Simulation summary

At the DFT (PBEsol) level, Sc5MnPd4 [No. 123] (no spin) (remark: doubtful) shows an energy relative to the FM-initialized state of 71.88 meV per Mn atom.
According to MACE-MPA-0 (machine-learned potential), BaPb5 [No. 191] has a heat of formation of -0.22 eV per atom.
At the HSE06 hybrid DFT level, MgTiGe2O7 [No. 5] shows a heat of formation of -2.38 eV per atom.
According to rVV10, HfMoSe4 [No. 164] has a bulk modulus K of 39 GPa.
At the r2SCAN meta-GGA level, FeCoSi [No. 194] (remark: doubtful) shows a lowest Γ-point phonon frequency excluding acoustic modes (imaginary reported as negative) of -67.23 cm-1.
At the r2SCAN meta-GGA level, HfZr2Mn3 [No. 164] (spins ferromagnetic) shows a degree of spin polarisation around E_F of -51.14 % and a maximum site-projected spin moment of 3.487 μ_B.
At the PET-OMat-S (machine-learned potential) level, RuCo4NiIn2 [No. 166] shows a heat of formation of 0.21 eV per atom.
According to HSE06 hybrid DFT, AuAg [R-3m] has an electronic density of states near the Fermi level (within about 0.2 eV) of 0.228 states/eV per atom and an average band velocity magnitude at E_F of 15.94 10⁵ m/s.
At the SCAN level, Mo4AlGeC2 [No. 187] (remark: doubtful: it includes the strain energy of another functional's geometry) shows a heat of formation of -0.11 eV per atom.
At the PET-MAD-S 1.6 (machine-learned potential) level, CaIn2Pb [No. 123] shows a lowest Γ-point phonon frequency excluding acoustic modes (imaginary reported as negative) of 31.30 cm-1.
At the r2SCAN meta-GGA level, ilmenite-type magnesium metagermanate (-0.5% uniaxial strain along [1-100]) shows a m_e* of 0.36 mₑ.
According to DFT (PBEsol), Mn2Li5Ga [No. 55] has a V/N of 15.3 Å³ per atom.
At the rMS-RPBEl level, NbW2B6 [No. 166] shows a calculated bandgap energy of 0.00 eV.
At the HSE06+D3 level, C18H10Cl2O2Te2 [P21/c] shows a calculated minimum direct energy gap of 1.694 eV.
At the HSE06+D3(BJ) level, C8H7ClO2Ru [No. 2] (remark: doubtful: it includes the strain energy of another functional's geometry) shows a heat of formation of -0.28 eV per atom.
According to BEEF-vdW, Cu3AsS4 [No. 215] (+1% biaxial strain in the (111) plane) has an electronic density of states near the Fermi level (within about 0.2 eV) of 0.435 states/eV per atom, a strain energy per atom of 1.303 meV atom⁻¹ and an average in-plane normal stress (+ tensile, − compressive) of 1.134 GPa.
According to PBEsol+DMFT, CoNi2Zn [No. 123] has a maximum PM-phase persistent d-shell moment of 1.130 μ_B, a max. d-shell μ_inst of 1.695 μ_B and a quasiparticle mass enhancement factor m*/m_b of 2.506.
At the DFT (PBEsol) level, NiFeSb2O8 [No. 65] shows an electronic density of states near the Fermi level (within about 0.4 eV) of 0.327 states/eV per atom, a degree of spin polarisation around E_F of -35.43 % and a maximum site-projected spin moment of 1.581 μ_B.
According to PET-OMat-S (machine-learned potential), NaTl2TaSe4 [No. 121] has a lowest Γ-point phonon frequency excluding acoustic modes (imaginary reported as negative) of 18.42 cm-1.
At the DFT-LDA level, BaMnP [P4/nmm] shows a V/N of 23.5 Å³ per atom.
At the r2SCAN-L level, MgZrPd2 [No. 107] shows an electronic density of states near the Fermi level (within about 0.4 eV) of 0.675 states/eV per atom.
According to HSE06+D3(BJ), C7H6N4Te [No. 2] has a m_e* of 2.89 mₑ.
At the DFT (PBEsol) level, Ba3Sr2CaPd3Ag3 [C2] (+2% biaxial strain in the (100) plane, other dimensions held) shows a calculated bandgap energy of 0.00 eV.
According to DFT (PBEsol), Pt2Mo-type VNi2 [Immm] (+1.2% biaxial strain in the (001) plane) has an electronic density of states near the Fermi level (within about 0.2 eV) of 0.887 states/eV per atom, an average band velocity magnitude at E_F of 3.404 10⁵ m/s, a strain energy per atom of 4.505 meV atom⁻¹ and an average in-plane normal stress (+ tensile, − compressive) of 5.205 GPa.